With PBEsol, we obtain for SnCdCs2TeSe3 [Cmc2_1, orthorhombic] a volume of 33.8 Å³ per atom. With r²SCAN, we obtain for Ba5In [P4/mmm] a density of states within about 0.2 eV of the Fermi level of 1.431 states/eV per atom, a shear modulus (Hill average) of 5.27 GPa, a Young's modulus (Hill average) of 13.53 GPa, an elastic constant C11 of 23.47 GPa, an elastic constant C12 of 2.85 GPa and an elastic constant C13 of 7.75 GPa. Calculations on CaRu4Sb12 [Im-3] with PET-OMat-S (machine-learned potential) yield a bulk modulus of 85 GPa. With r²SCAN, we obtain for Tl4Na4As3P [P1, triclinic] a volume of 27.9 Å³ per atom. With r²SCAN, we obtain for VZr3CN3 [P4/mmm, tetragonal] (remark: not the ground state) a volume of 11.7 Å³ per atom. With r²SCAN, we obtain for CdMg4S4Te [I4/m, tetragonal] a calculated smallest direct gap of 1.957 eV. Calculations on Rb2CoF6 (rubidium cobalt fluoride) [Fm-3m, cubic] (-1.2% strain applied along the [001] axis) with PBEsol yield a density of states within about 0.2 eV of the Fermi level of 0.897 states/eV per atom, a spin polarisation near the Fermi level of -100 % and a largest spin moment on one atom of 0.777 μB. With PBEsol, we obtain for Zr3Pt2NiGe3 [P3m1] (-1% biaxial strain in the (11-20) plane) a volume of 18.1 Å³ per atom. Calculations on Mg3La4Sn intermetallic [R-3m, rhombohedral] with PBEsol yield a density of states within about 0.2 eV of the Fermi level of 0.983 states/eV per atom. With HSE06, we obtain for AuZn5 intermetallic [P4/mmm, tetragonal] a calculated band gap of 0.00 eV. Calculations on AlInLi2SSe3 [P1, triclinic] with HSE06 yield a formation energy of -1.15 eV per atom. Calculations on TaVTi2Se8 [P-1] (on the lattice of TaVSn2Se8) with SCAN+rVV10 yield a magnetic moment of 0.17 μB per atom. Calculations on FeB4 (iron tetraboride) [Pnnm, orthorhombic] (biaxially strained by -1.5% in the (001) plane) with r²SCAN yield a longest distance from B to its first shell of neighbours of 2.111 Å and a strain normal to the (001) plane of 0.908 %. With r²SCAN, we obtain for Sc2TaC2 (scandium tantalum carbide) [C2/c, monoclinic] (biaxially strained by -2% in the (001) plane) a longest distance from C to its first shell of neighbours of 2.340 Å and a strain normal to the (001) plane of 0.841 %. Calculations on Ag2FeSe2O6 [R-3m] with PBEsol (remark: not the ground state) yield a density of states within about 0.4 eV of the Fermi level of 0.256 states/eV per atom, a spin polarisation near the Fermi level of -91.81 %, an elastic constant C11 of 151.2 GPa, an elastic constant C12 of 77.84 GPa, an elastic constant C13 of 52.81 GPa and an elastic constant C33 of 87.89 GPa. With SevenNet-0 (machine-learned potential), we obtain for Ti4C3O [Cmmm] a volume of 10.1 Å³ per atom.